When the (010) surface of MnP-type WP (space group Pnma) (9.7 Å film) is calculated with optB88-vdW (remark: doubtful: it includes the strain energy of another functional's geometry), the E_surf is 2.19 J/m².